Simulation summary

According to LDA, a (001)-oriented orthorhombic Co1 Si1 Zr1 surface in Pnma (slab thickness = 14.1 Å) has a work function of 3.7 eV.

According to HSE06, monoclinic Al1 As4 Ga5 N2 in Cm has a density of states within about 0.4 eV of the Fermi level of 0.016 states/eV per atom.

According to HSE06, a (0001)-oriented rhombohedral Ag1 S1 Se1 Y1 surface in R-3m (slab thickness = 10.9 Å) has a computed smallest direct gap of 2.522 eV.

According to r2SCAN-L, hexagonal ordered Sn0.5Si0.5O2 in P63 has a computed band gap of 3.3 eV.

At the PBEsol level, orthorhombic Ag3 Mg2 Pd1 Zn2 in Fmmm shows a density of 8.004 g/cm³, a mean distance to the nearest neighbour of 2.758 Å, a lattice constant a of 7.154 Å, a lattice constant b of 8.398 Å, a lattice constant c of 8.417 Å and a mean distance from Ag to its 12 nearest neighbours of 2.831 Å.

At the HSE06 level, a substitutional Ta impurity at the Al site (4-fold site) in orthorhombic Al2 Ca2 O5 in Ima2 (1 out of 8) shows a computed gap between filled and empty levels of 2.627 eV.

At the PET-OMat-S+D3(BJ) (machine-learned potential) level, a sheet of BiRhBr6 in C2 (3 layers) shows a cleavage energy of 0.2 J/m2.

At the r2SCAN level, a neutral Rh vacancy defect in tetragonal Ba1 Ge2 Pd1 Rh1 in I-4m2 (25-atom supercell) shows a mean outward shift of the defect site's first shell of neighbours of -0.243 Å and a largest shift of a host atom of 0.264 Å.